At the rMS-RPBEl level, a neutral vacant molybdenum site in Mo2TaCN2 in #187 (24 atoms per supercell) shows a D(E) averaged from about 0.4 eV below to about 0.4 eV above EF of 0.286 states/eV per atom.

According to r²SCAN+SOC, Ta3V3Rh2 in R32 (remark: doubtful: the average over energy may be far from the value at the Fermi level itself, and can even change the other way) has a D(E) averaged from about 0.4 eV below to about 0.4 eV above EF of 0.800 states/eV per atom.

According to HSE06, sulfur at the tellurium position (site 3 of 4) in Zn2SeTe in #156 (on 1 of 12 sublattice sites) has a substitutional energy of -0.7 eV.

According to PET-OMat-S (machine-learned potential), TiCdInCl6 in #149 has a volume per atom of 30 Å³/atom.

According to r2SCAN, the (11-20) surface of Hf2PdP2 in P63/mmc (7.8 Å film) has a mean distance to the closest neighbouring atom of 2.466 Å, a slab thickness between the outermost nuclei of 7.255 Å and a shortest interatomic contact of 2.273 Å.

According to rev-vdW-DF2, cadmium at the chromium position in trichromium silicide (Cr3Si) in #223 (on 1 of 24 sublattice sites) has a D(E) averaged from about 0.4 eV below to about 0.4 eV above EF of 0.771 states/eV per atom.

According to optB86b-vdW, neutral copper in an interstitial position in SnCd3K2P4 in #1 (30-atom supercell, elemental reference states) (remark: doubtful: it includes the strain energy of another functional's geometry) has a ΔEf of 0.9 eV.

At the MACE-MPA-0 (machine-learned potential) level, SnSr2BaO in #123 shows a formation energy of -1.5 eV/atom.